1. Cr3Ga in #225: r2SCAN shear modulus G 98 GPa, E-modulus 228 GPa
2. Nd2BiO2 in #139: PBEsol mean atomic volume 21.8 Å³ per atom
3. Nb5As4Se in #187: PBEsol net magnetic moment μ 0.00 μ_B/atom
4. NaAg3Bi2Ni4V6O24 in #15, temperature: 200: Boltzmann equation in r²SCAN+U mean phonon Γ/ω at 200 K (r2SCAN+U BTE) 3.59 %, relative contribution of phonon coherences to the lattice thermal conductivity at 200 K (BTE, r2SCAN+U) 55.24 %
5. Mg8Ti3TaCO7N4 in P3m1: r2SCAN mean atomic volume 9.6 Å³ per atom
6. BeWN2 in #186: r2SCAN ρ 10.35 g/cm³, energy relative to competing phases -92 meV/atom, atomization energy per atom 6.25 eV per atom
7. ZnB2S4 in #82, temperature: 300: Boltzmann equation in r²SCAN mean phonon thermal conductivity at room temperature calculated with the r2SCAN functional 17.6 W/m-K, minimum over directions of the lattice thermal conductivity κl at room temperature from r2SCAN Boltzmann transport 16.99 W/m-K, max/min LTC anisotropy at room temperature (DFT-r2SCAN + BTE) 1.10, mean relative phonon linewidth at room temperature (BTE, r2SCAN) 0.81 %, relative coherence contribution to the lattice thermal conductivity at room temperature (BTE, r2SCAN) 0.64 %
8. GaS in R3m: r2SCAN K0 25 GPa; vs experiment: GaS (P63/mmc): bulk modulus = 37 GPa
9. Be2SiP2S in #119: r2SCAN mean atomic volume 16.0 Å³ per atom
10. CsRbCdSiSe4 in #23: HSE06 theoretical Eg (direct) 3.32 eV
11. CaY2Sn in #123: PBEsol heat of formation -0.41 eV per atom
12. AlBr in #63: DD-RSH-CAM with spin-orbit coupling theoretical band gap Eg 1.79 eV
13. Sn2OF2 in #12: a calculation of effective masses (r²SCAN on HSE06's structure, without spin-orbit coupling) vertical energy spacing from the valence band edge to the next band below 0.54 eV
14. Mg4In3H2 in #139, spin-orbit: if heavy: phonons alone in r²SCAN, at 300 K intrinsic (phonon-limited) resistivity ρe-ph at room temperature (r²SCAN plus SOC correction, if any) 9.48 μΩ-cm, conduction-electron mean free path at room temperature calculated with r2SCAN plus any correction for spin-orbit interaction 12.9 nm
15. Mg3Ta2N5 in C2/m: r2SCAN net magnetic moment μ 0.00 μ_B/atom
16. ZnB4N4 in P-3m1: r²SCAN+rVV10 width of the transparency window above the lowest plasmon 0.51 eV, bandwidth of hyperbolic dispersion 1.26 eV, chroma 15, CIELAB lightness 47, a* value -8, color coordinate b* -12
17. 4H-AlN in P63mc, (20-21) surface: r2SCAN (remark: may be polar) surface energy per unit area 3.11 J/m^2
18. TlBiTe2 in #160, temperature: 300, bands: hse06, carriers: electrons, doping: 19: perturbation theory (r²SCAN) ε∞ used in AMSET 18.3
19. Ba2SnWO6 in #148: TASK theoretical difference between the minimum direct gap and the fundamental gap with the TASK functional 0.00 eV
20. HfV4O12 in #60: r2SCAN ρ 3.01 g/cm³, energy relative to competing phases 65 meV/atom, atomization energy per atom 6.15 eV per atom
21. CsTiMoO4(AsO4) in #2: r2SCAN ρ 3.75 g/cm³, atomization energy per atom 5.28 eV per atom
22. 4H-ZnS, temperature: 300: r2SCAN maximum directional lattice thermal conductivity at room temperature from the Boltzmann transport equation with r2SCAN 31.51 W/m-K, mean κ_lat at room temperature with no phonon–isotope scattering (r2SCAN phonon BTE) 33.64 W/m-K, fractional four-phonon contribution to the inverse lifetime of heat-carrying phonons at room temperature from Boltzmann transport theory at the r2SCAN level 17.6 %, cutoff MFP giving half of the total lattice thermal conductivity at room temperature by the BTE with the r2SCAN meta-GGA 332.1 nm, BTE-calculated LTC along the a axis at room temperature using r2SCAN 31.51 W/m-K, lattice contribution to the thermal conductivity along b at room temperature (Boltzmann transport, r2SCAN meta-GGA) 31.51 W/m-K; vs experiment: ZnS (wurtzite, P63mc): thermal conductivity = 27 W/(m K) (in the basal plane)
23. MnNi2Al3 in P-3m1, j: 0.93, double counting: fixed, bands: r2scan, kelvin: 600: r²SCAN+DMFT at 600 K with J = 0.93 eV and a fixed double counting relative change in resistivity for a tenfold reduction in the assumed scattering rate 5 %, paramagnetic-state power factor at 600 K from dynamical mean-field theory 0.9 μW/(cm K²), paramagnetic-state electron thermal conductivity at 600 K from dynamical mean-field theory 10.1 W/m-K
24. W5Ir2B14 in #11: r2SCAN ρ 12.27 g/cm³, energy relative to competing phases -1 meV/atom, atomization energy per atom 7.05 eV per atom, total DOS at the Fermi energy 0.19 per eV per atom